First-principles data

r²SCAN gives Au4Al [P213] a ΔSC of 0.22 meV, a superconducting gap spread of 13 %, a London penetration depth λL of 68 nm, a SC coherence length (ξ) of 300 nm, an electronic heat capacity coefficient renormalised by electron-phonon coupling of 6.5 mJ/(K² mol of formula units) and an electronic density of states N(EF) for both spin directions of 0.34 per eV per atom.
r²SCAN predicts that scheelite-type YAsO4 [I41/a] (at 300 K) has a third- to second-order force ratio F3/F2 in percent at classical thermal displacements of 14, a 4ph percentage of the scattering rate of heat-carrying modes of 3 and a Wigner coherence term as a percentage of total κL of 3.